Calculated properties

HgSn3S4 (space group R-3m) was studied in r²SCAN, where its volume equals 24 Å³/atom. Sc3Zn2InO8 (space group Cm) was studied in MACE-MPA-0 (machine-learned potential), where its bulk modulus equals 140 GPa.